Simulation summary

With r2SCAN+rVV10, we obtain for the reaction CoCp(CO)2 → Co(CO)2* + C5H5* (CoCp(CO)2 = dicarbonyl(cyclopentadienyl)cobalt) on non-crystalline Al$_2$O$_3$ with 7.2 surface OH groups per square nanometer (1.11 nm² cell) (remark: one patch of a glass that a learned potential made; other bonds change too; the saddle covers only part of the step; the slab has a lower form) a Bader charge of the reacting Al atom at the transition state of 2.56 e, a Bader charge of the reacting O atom at the transition state of -1.33 e and a Bader charge of the reacting Co atom at the transition state of 0.88 e.